First-principles data

crystal	symmetry	case	method	remark	result
SiF$_{2}$N(CH$_{3}$)$_{2}$(ads) → N(CH$_{3}$)$_{2}$(ads) + SiF$_{2}$(ads) on mixed-terminated (Co/Si) CoSi(100)	-	-	harmonic transition-state theory on r2SCAN+rVV10//rev-vdW-DF2	the same calculation in rev-vdW-DF2 missed its lab check on barriers; the slab's lower magnetic state isn't used	base-10 logarithm of the forward reaction rate constant in s⁻¹ at 200 °C 3.5; base-10 logarithm of the forward reaction rate constant in s⁻¹ at 300 °C 5.3; base-10 logarithm of the forward reaction rate constant in s⁻¹ at 400 °C 6.5; log10 of the reverse reaction rate per site in s⁻¹ at unit coverages and 300 °C 10.3
aqueous-phase scission of the indium–nitrogen bond in In(OH)$_{2}$(H$_{2}$O)-NHIn(OH)$_{2}$(H$_{2}$O) (a molecular model for InN) by H$_{3}$PO$_{4}$	-	microsolvated by 3 extra waters, 1 mol/L etchant, metal binds the entering ligand first	B3LYP-D4/C-PCM	this method missed its lab check; the metal has fewer neighbors than in many solids, so may react far more easily than its film; the metal may hold too few waters; ωB97M-V's barriers on metals are below measured ones; forms with a further bridge, which can be much lower, were left out	Gibbs free energy increase at 25 °C between the two points that define the ωB97M-V barrier 83.9 kJ mol⁻¹
SiO$_{2}$/Si(111) interface	-	O atom (bonded to 2 Si at 1.60 to 1.75 Å with an angle of 116°; 2.3 Å from the defect's centre; 1.0 Å into the amorphous SiO2 from the interface) at interstitial H (charge -1; 0.6 Å into the amorphous SiO2 from the interface) in a stack	HSE06 ΔSCF	atoms' shifts narrowly missed their lab check; one small model of the interface	E$_{B}$(O 1s, with defect) − E$_{B}$(O 1s, same atom without defect) -1.54 eV
amorphous InGaZnO$_{4}$ with 6.9×10¹⁴ OH/cm²	-	reaction [C4H9S]* + Ru(tmm)(CO)3 → [C4H9S]Ru(tmm)(CO)2* + CO (Ru(tmm)(CO)3 = tricarbonyl(trimethylenemethane)ruthenium) at a full inhibitor layer of butanethiol (bound by BuSH + OH* → C4H9S* + H2O; 5.2 per nm²), cell footprint 1.16 nm², gas pressure set to 10 Pa	transition-state theory on r2SCAN+rVV10	not checked against measurements; a higher saddle may lie on the way; from a constrained structure, not a true saddle; one patch of a glass that a learned potential made; the slab has a lower form; with estimated vibrations	log10 of the site-normalised net rate (s⁻¹) at 150 °C, parallel reactions not considered -29.8; log10 of the site-normalised net rate (s⁻¹) at 250 °C, parallel reactions not considered -24.3; log10 of the site-normalised net rate (s⁻¹) at 350 °C, parallel reactions not considered -20.5
amorphous SiO2 with 4.1 Si-CH3 per nm²	-	C atom (in C11H20O2; bonded to 2 C and O) of reacted 2,2,6,6-tetramethyl-3,5-heptanedione (enol) (turned into C12H23O2 (with CH3 from the slab, on Si)), coverage 0.34 per nm²	PBEsol ΔSCF on r2SCAN+rVV10 geometries	not checked against measurements; one small patch, and a learned potential made the glass; other products may be lower	core-level C 1s binding-energy shift (relative to C bonded to O and 2 C in gaseous Hthd, 1.32, 1.37 and 1.51 Å from its heavy neighbours) -1.65 eV
reaction Ru(CH2CHCHCH2)(PhEt)(g) + 12 O2(g) → Ru(s) + 12 CO2(g) + 8 H2(g)	-	PhEt: ethylbenzene	rev-vdW-DF2	this method missed its lab check, putting depositions too far uphill	E$_{elec}$(products) − E$_{elec}$(reactants) -47.49 eV; reaction free energy at 200 °C with each gas at 1 bar -52.32 eV; reaction free energy at 300 °C with each gas at 1 bar -53.09 eV; reaction free energy at 400 °C with each gas at 1 bar -53.90 eV
MoSi2	I4/mmm	free-standing 0.68 nm thick (110) film, 3 atomic layers, with 5.6 F atoms/nm² adsorbed in an ordered layer on the top face	RPBE on rescaled r2SCAN geometries	not checked against measurements	[E(slab + n F) − E(slab) − (n/2) E(F$_{2}$)]/n without ZPE -3.39 eV
dissociation step *CH$_{2}$CH(CH$_{2}$)O → *CH$_{2}$CHO + *CH$_{2}$ on the (110) facet of Mo	-	-	rev-vdW-DF2	not checked against measurements	Δ$_{r}$E for separately adsorbed species -0.36 eV
Ge dangling bond back-bonded to three Ge atoms near the HfO$_{2}$/Ge(001) interface	-	0.6 Å into the Ge from interface 2, the lower (001) face of Ge against HfO2, Fermi level at the VBM of Ge, against H2 molecules	HSE	one site in one model; not checked against measurements	defect formation energy with the hydrogen-passivated site as the starting structure, charge +1 1.13 eV; defect formation energy with the hydrogen-passivated site as the starting structure, charge 0 0.84 eV; defect formation energy with the hydrogen-passivated site as the starting structure, charge -1 0.80 eV
the gas-phase dissociative electron attachment e⁻ + Ph → C6H4⁻ (SMILES c1ccccc#1) + H	-	parent molecule: phenyl radical	B2GP-PLYP-D3(BJ)//ωB97X-D3(BJ)	not checked against measurements	thermochemical threshold at 0 K 2.84 eV
(0001) surface of β-Si$_{3}$N$_{4}$ with NH$_{2}$ and NH coverages of 6.0 and 6.0 nm⁻²	-	surface N atom (bonded to 2 Si, and to Ga of the adsorbate; 1.4 Å below the adsorbate-free surface's top heavy atom) beside the adsorbed product of the step N-GaEt2* + NH3 → N-GaEt(NH2)* + C2H6 (earlier: GaEt3 binds at N-H and loses Et as C2H6), surface coverage 0.67 nm⁻²	r2SCAN+rVV10	the product may have lower forms	min. N-Si bond distance 1.71 Å; longest N–Si bond 1.72 Å; surface–adsorbate N–Ga bond length 1.94 Å
indium gallium oxide (amorphous, 3 In per 1 Ga)	-	O atom (neighbours Ga at 2.01 Å (which has 5 O), In at 2.18 Å (6 O), In at 2.18 Å (5 O), In at 2.19 Å (6 O); 3.07 Å from the defect) at an O vacancy (charge +2; the missing O was bonded to 3 In and 1 Ga; nearest metals Ga at 1.9 Å, In at 2.3 Å, In at 2.5 Å, In at 2.5 Å and In at 3.4 Å)	r2SCAN ΔSCF	not checked against measurements; a learned potential made the glass; includes a lasting rearrangement of the glass; without the cell's charged background, about 0.2 eV higher per unit of positive charge	E$_{B}$(O 1s) − ⟨E$_{B}$(O 1s, defect-free film)⟩ 0.15 eV